{"compound": "bixbyite O3Sc2", "system": "Al interstitial, defect formation energy minimized over growth conditions", "method": "r²SCAN with HSE06 band edges", "formation energy with Fermi level in mid gap [eV]": 0.23}
{"compound": "IrMgNi2O6", "space_group": "R3", "method": "r²SCAN+U", "field gradient Vzz (Ir) [×10²¹ V/m²]": 4.43, "field gradient's asymmetry (Ir)": 0.00}
{"compound": "GeO4Rh", "space_group": "Cmmm", "method": "HSE06", "calculated band gap [eV]": 0.8}
{"compound": "BaO11Ti5", "space_group": "P21/c", "system": "La-for-Ba substitution, defect formation energy minimized over growth conditions", "method": "r²SCAN with HSE06 band edges", "remark": "further charges may be stable", "formation energy with Fermi level in mid gap [eV]": -1.20}
{"compound": "IrLa2Pt", "space_group": "P21/m", "method": "r2SCAN", "field gradient Vzz (Ir) [×10²¹ V/m²]": 13.5, "field gradient's asymmetry (Ir)": 0.89, "quadrupole coupling size (Ir) [MHz]": 267, "highest NQR line (Ir) [MHz]": 150, "field gradient Vzz (Pt) [×10²¹ V/m²]": 16.4, "field gradient's asymmetry (Pt)": 0.11}
{"compound": "AlBaSr2", "space_group": "P4mm", "method": "r2SCAN", "field gradient's asymmetry (Ba)": 0.00, "field gradient's asymmetry (Al)": 0.00}
{"compound": "GaN covered by Al0.9Si0.1O0.94N0.4", "method": "r2SCAN", "remark": "a learned potential made the glass", "insulator density [g/cm³]": 2.980, "insulator's optical permittivity": 3.144}
{"compound": "ordered Mg0.5Cd0.5Se", "space_group": "P3m1", "method": "r²SCAN+rVV10", "rms displacement along one axis at 0 K (Mg) [Å]": 0.062, "rms displacement along one axis at 0 K (Cd) [Å]": 0.048, "rms displacement along one axis at 0 K (Se) [Å]": 0.047}